First-principles data

Al5As2Sb3 (space group R-3m, No. 166), under uniaxial strain of +2% in the [0001] direction, other dimensions fixed / PBEsol / density of electronic states g(E) within roughly 0.2 eV on either side of the Fermi level 0.387 states/eV per atom / strain-induced change in total energy 2.969 meV/atom / uniaxial tensile stress (negative in compression) 2.246 GPa
HfMn2Ni9 (space group P4/mmm, No. 123), under uniaxial strain of +0.75% in the [100] direction / r²SCAN / unit-cell parameter c 10.73 Å / calculated density 9.645 g/cc / mean nearest-neighbour (NN) spacing 2.506 Å / minimum first-shell coordination distance d_min of Hf 2.560 Å / longest Hf–X distance (X = first-shell neighbor) 2.623 Å / average Poisson strain -0.269 %
La2NiSe4 (space group Fmmm, No. 69) / r²SCAN / largest on-site spin moment 1.082 Bohr magnetons
ZnIn2S2TeSe (space group P1, No. 1) / r²SCAN / effective mass of electrons 0.17 m_0